Simulation summary

zirconium silicate [F-43m] by PBE+U => electron effective mass 0.67 electron masses
clinoenstatite (MgSiO3) [P21/c], -0.8% biaxial strain in the (010) plane by DFT (r2SCAN) => electron effective mass 0.44 electron masses
ordered Mo0.5W0.5Te2 [C2/m], +2.4% uniaxial deformation along [010] by rev-vdW-DF2 (remark: doubtful) => electron effective mass 0.52 electron masses
TiHfLaKO6 [F-43m] by DFT (r2SCAN) (remark: doubtful) => electron effective mass 0.67 electron masses